{"formula": "4H-SiC (P63mc) with a substitutional Be concentration of 1.3×10²¹/cm³ (2.78% of C lattice sites)", "case": "charge-neutral periodic doping, quasicubic site bonded to 4 silicon atoms, cell fixed to the undoped r2SCAN lattice, dopant site symmetry 3m, no spin-orbit interaction", "xc": "TASK on r²SCAN geometries", "remark": "not checked against measurements; another form is close in energy, and other methods may prefer it; the valence band edge is ill-defined", "calculated mean energy of the third-lowest minority-spin impurity band in the gap (above the valence band edge) [eV]": 1.86, "calculated bottom of the third-lowest minority-spin impurity band in the gap (above the valence band edge) [eV]": 1.51, "calculated top of the third-lowest minority-spin impurity band in the gap (above the valence band edge) [eV]": 2.12, "filling of the third-lowest minority-spin impurity band in the gap [%]": 0.0, "share on Be of the third-lowest minority-spin impurity band in the gap [%]": 24, "share on Be's neighbors of the third-lowest minority-spin impurity band in the gap [%]": 33}